First-principles data

Within r2SCAN+rVV10//rev-vdW-DF2, N2O* → N2* + O* on acac-precovered Mo(110) (2.3 acac/nm²) (1.75 nm² cell, acac: acetylacetonate) (remark: the same calculation in rev-vdW-DF2 missed its lab check on clean surfaces' barriers; the layer rearranges into a higher form than its reference, and a lower one may exist; an adsorbed state may be short-lived; it may split as it lands; the layer has a lower arrangement that the search missed) is found to have an ETS − EIS, with the adsorbed reactant as initial state of 0.05 eV.
A La(Zr)-Sc(Zr) pair in monoclinic O2Zr in P21/c, #14 (charge -1, spin 1/2, about C1 symmetry, nucleus: La with 7 O at 2.25 to 2.48 Å, part of the defect, 2.37 Å from the atom with the most spin) was studied in HSE06 (remark: this charge is never the stable one; the isotropic part lacks core polarization), where its eigenvalue of the ¹³⁹La hyperfine interaction tensor with the smallest absolute value equals 95.7 MHz, its middle eigenvalue of the ¹³⁹La hyperfine interaction tensor (ordered by absolute value) equals 96.4 MHz and its eigenvalue of the ¹³⁹La hyperfine interaction tensor with the largest absolute value equals 200 MHz.
Si on Hf's site next to Si on Hf's site in HfSiO4 in I41/amd (in its lowest form at each charge) was studied in HSE06 (remark: not checked against measurements), where its lowest principal value of the force dipole tensor at defect charge q = 0 (positive when it dilates the crystal) equals -44.4 eV, its middle principal value of the elastic dipole tensor Pij at q = 0 (positive = expands the crystal) equals -9.8 eV and its largest principal value of the elastic dipole tensor in charge state 0 (positive for lattice expansion) equals 6.4 eV.
Within PBEsol, the band of the Hf-Cl stretch of Cl bonded to Hf (mixed with the motion of the slab's own bonds; 3 modes per cell) at the reacting site after the step Al-O-H* + HfCl4 → Al-O-HfCl3* + HCl (earlier: AlMe3 monomer binds at O-H and loses Me as CH4, then H2O replaces the grafted group's Me with OH, releasing CH4 (twice)) on hydroxylated α-cristobalite SiO2(101) (single silanols, 4.9 OH/nm²) (1.6 nm² cell) (remark: the product may have lower forms) is found to have an average length of the stretching bonds of 2.332 Å.
a polar Pca2_1 HfO2(001) slab between the Ti faces of two TiN(111) electrodes shorted together (8 cation planes thick, rock-salt TiN strained to fit the film, abrupt single-domain model, polarization counted from cubic fluorite, with 1/2 F added for each outermost cation at its top interface, polarized toward the top interface) was studied in r2SCAN+rVV10 (remark: not checked against measurements), where its out-of-plane polarisation at the film centre normalised to the bulk value equals 94 %.
A Ta atom (bonded to 5 N) of intact adsorbed Ta(NMe2)5 on clean α-Al2O3(0001) slab (coverage 0.73 per nm²) was studied in r2SCAN ΔSCF on r2SCAN+rVV10 geometries (remark: not checked against measurements; partly dissociated, with a bond stretched by over 18%; at best metastable, as a reacted form is lower; less sure for a transition metal in a compound), where its Ta 4f7/2 XPS shift relative to Ta bonded to 5 N in pentakis(dimethylamido)tantalum vapor equals 1.35 eV, its initial-state part of the Ta 4f7/2 shift (relative to Ta bonded to 5 N in gaseous Ta(NMe2)5) equals 2.10 eV and its final-state (screening) part of the Ta 4f7/2 shift (relative to Ta bonded to 5 N in gaseous Ta(NMe2)5) equals -0.75 eV.
Within DD-PBE0 on HSE06 geometries, an In(Hf)-H(i) pair in monoclinic HfO2 (charge +1, spin 1/2, about C1 symmetry, nucleus: Hf with 7 O at 2.07 to 2.20 Å, 2.07 Å from the atom with the most spin) (remark: the isotropic part lacks core polarization) is found to have an isotropic hyperfine coupling constant of ¹⁷⁷Hf of -21.9 MHz and a ¹⁷⁷Hf dipolar HFC A_dip (A∥ = A_iso + 2A_dip) of 0.72 MHz.
Within r2SCAN, In migration by the vacancy mechanism in Ru2Al3 in I4/mmm (on Ru's site, paired with a vacancy of Ru) (remark: not checked against measurements; an upper bound; activation energies built on it missed their lab check) is found to have a migration energy in the (001) plane of 3.41 eV, an upper-bound activation energy for migration in three dimensions of 6.58 eV and a highest saddle-point energy for solute jumps, relative to the most stable solute–vacancy pair of 2.39 eV.
Within r2SCAN, P substituting for Co at the coincidence interface of Si-terminated CoSi2(111) with N-terminated wurtzite AlN(000-1) (one solute atom per 1.10 nm², matched at 9:13 surface cells, rotated by 13.9°, AlN strained by 0.7% and 0.7%) (remark: not checked against measurements; an idealized interface, with no sites tried inside the AlN) is found to have an E_seg,min (from a substitutional site in bulk CoSi2, negative if bound) of -0.34 eV.
Within r2SCAN on HSE06 geometries, a Be(Ga)-Li(Ga) pair in beta-Ga2O3 in C2/m, #12 (charge -2, spin 1/2, on the Ga site with 4 O at a mean 1.84 Å and the Ga site with 6 O at a mean 2.00 Å, about C1 symmetry, nucleus: O with 1 Be at 1.69 Å, 1 Ga at 1.88 Å and 1 Li at 2.26 Å, with the most spin) (remark: in a test radical the isotropic part was over 25% off the all-electron value) is found to have an a_iso(¹⁷O) of -102 MHz and an axial component of the ¹⁷O hyperfine tensor, (A∥ − A_iso)/2 of -122 MHz.
Within r2SCAN+rVV10 with HSE06 band edges, Ir on Mg's site in Mg3CdTe4 in P-43m (an ordered alloy, in the growth that favours it most, with chemical potentials relative to the elements of 0 eV for Ir and -1.54 eV for Mg) (remark: not checked against measurements) is found to have a formation energy at the VBM for charge state +2 of 1.58 eV, a formation energy at the VBM for charge state +1 of 1.94 eV, a formation energy at the VBM for charge state 0 of 2.81 eV, a formation energy at the VBM for charge state -1 of 4.89 eV, a formation energy at the VBM for charge state -2 of 8.02 eV and a formation energy with the Fermi level at midgap of 2.81 eV.
Ce(B) in zinc blende BP in F-43m, #216 was studied in HSE06 (remark: not checked against measurements), where its zero-phonon transition energy for hole capture by the q = 0 defect equals 1.03 eV, its reorganization energy for hole capture by the q = 0 defect equals 0.11 eV, its mean phonon energy ħω for hole capture at q = 0 equals 54 meV, its Huang–Rhys factor (lower bound) for hole capture in the 0 charge state equals 2.1, its classical barrier ΔEb for non-radiative hole capture in the 0 charge state equals 1.88 eV and its PL peak position for radiative hole capture by the 0 charge state equals 0.92 eV.